First-principles data

When germanium-doped ZrO2 in the polar Pca2_1 phase, Ge on 6.25% of cation sites ((111) film, -1% biaxial strain, Zr30Ge2O64 SQS cell, single domain, axis 1 = long axis, axis 3 ∥ P (fluorite reference)) is calculated with DFT-LDA (remark: not checked against measurements), the piezoelectric strain coefficient d33,f of a clamped thin film, normal to the film plane is -4.03 pm/V. We ran r2SCAN meta-GGA on wurtzite GaN with 4.17% B on the cation sublattice ((0001) film, biaxial strain ε = +3%, one Ga46B2N48 quasirandom cell, no domain walls) (remark: the same calculation in r2SCAN+rVV10 missed its lab check) and found that its piezoelectric strain coefficient d33,f of a clamped thin film, normal to the film plane is 3.03 pm/V.